Within r2SCAN+rVV10, the etch step (*Si)SiF3 + HCl(g) → *SiH + SiClF3(g) (HCl breaking the last Si-Si back bond; once the site has reacted with 2 F2) on (100) silicon with a 2×1 dimer reconstruction and every dimer atom singly F-terminated (1.18 nm² surface cell) (remark: this method missed its lab check on barriers) is found to have an activation barrier (from the adsorbed state) of 1.65 eV, a transition-state energy (relative to the separated reactants) of 1.49 eV and an overall barrier (largest rise from any state to a later one, desorption included) of 1.65 eV.
Within ωB97M-V//r2SCAN+rVV10, the reaction O-Hf(MeCp)2(OMe)* → O-HfH(MeCp)2* + H2C=O (β-hydride elimination; following O-H* + Hf(MeCp)2Me(OMe) → O-Hf(MeCp)2(OMe)* + CH4; the grafted Hf is bonded to one O of the surface) on α-cristobalite SiO2(101) with 4.9 single silanols per nm² (1.63 nm² cell) (remark: not checked against measurements; a lower path may exist) is found to have an activation barrier of 2.77 eV and a reverse barrier (from the adsorbed products) of 0.47 eV.